Computed values

compound; system; theory; remark; transition level above valence band of amorphous In3GaZn2O8 (0/-1) [eV]
interstitial N near the a-HfO2/a-In3GaZn2O8 interface; 0.6 Å into the amorphous In3GaZn2O8 from interface 2, bonded to 2 O at charge +3, bonded to 2 Hf + 1 In + 1 O at charge -1; TASK; "one site in one model; the glass itself may hold the carrier; includes a wider rearrangement of the stack; the same calculation in HSE06 missed its lab check"; 1.82